When unstrained SiO2 (amorphous) is measured, the band gap is 8.9 eV (approximate). With DD-r2SCANH, we obtain for moganite (SiO2) (ε = +3% along [100], all other strain components zero) a computed band gap of 10.27 eV.

With SevenNet-l3i5 (machine-learned potential), we obtain for tetragonal AgHf [P4/nmm, no. 129] an elastic constant C44 of 56.94 GPa, a Poisson's ratio (Hill average) of 0.367, a longitudinal speed of sound in a polycrystal of 3.626 km/s, a transverse speed of sound in a polycrystal of 1.662 km/s and an elastic Debye temperature of 206.3 K.

Calculations on monoclinic In3Al5Cu4Fe2 [C2, no. 5] with v2-sregTM yield a density of states within about 0.4 eV of the Fermi level of 0.443 states/eV per atom, a spin polarisation near the Fermi level of -34.79 % and a largest spin moment on one atom of 1.305 μB.

With HSE06, we obtain for Ba2Ag2ZnO2Te2 [I4/mmm] (on the lattice of Ba2Ag2ZnO2Se2) a computed smallest direct gap of 1.288 eV.

Calculations on tetragonal BiNiNO [P4/nmm, no. 129] (at 6 gigapascals) with r²SCAN yield a density of states within about 0.2 eV of the Fermi level of 0.211 states/eV per atom.

With PET-MAD-S 1.6 (machine-learned potential), we obtain for tetragonal Al2Ba2O5 [P4/mmm, no. 123] (at 20 gigapascals) a shear modulus (Hill average) of 104.4 GPa, a Young's modulus (Hill average) of 269.7 GPa, an elastic constant C11 of 313.6 GPa, an elastic constant C12 of 224.3 GPa, an elastic constant C13 of 137.7 GPa and an elastic constant C33 of 324.9 GPa.

Calculations on hexagonal ordered Zr0.75Ti0.25Sb [P-6m2, no. 187] (P-6m2-ordered, unlike-pair fraction 50%) with PBEsol yield a formation energy of -0.65 eV per atom.

Calculations on trigonal Ti3STe5 [P3m1, no. 156] (in the unit cell of Hf3STe5) with HSE06+D3(BJ) yield a density of states within about 0.2 eV of the Fermi level of 0.211 states/eV per atom.

With PBEsol, we obtain for Li2AgAsI6 [R-3] an electron effective mass of 0.44 electron masses.

Calculations on La2Ni3ZnSb4 [P-4m2] (-0.5% uniaxial strain along [110]) with PBEsol (remark: doubtful: the average over energy may be far from the value at the Fermi level itself, and can even change the other way) yield a density of states within about 0.2 eV of the Fermi level of 0.395 states/eV per atom.

With PBEsol, we obtain for monoclinic InSbSTe2 [Cm, no. 8] a lattice constant a of 18.68 Å, a lattice constant b of 4.211 Å, a lattice constant c of 7.132 Å, a density of 6.251 g/cm³, a mean distance to the nearest neighbour of 2.766 Å and a β of the conventional cell of 97.22 °.

Calculations on monoclinic C9H14Cl6N2O4 [P2_1, no. 4] with LDA (remark: doubtful: it includes the strain energy of another functional's geometry) yield a formation energy of -0.55 eV per atom.